First-principles data

Calculations on CsEuTe2 (#194) with MACE-MPA-0 (machine-learned potential) yield a ΔHf of -1.24 eV/atom.
With optPBE-vdW, we obtain for Cd6STeSe4 (#12) (remark: doubtful: it includes the strain energy of another functional's geometry) a ΔHf of -0.47 eV/atom.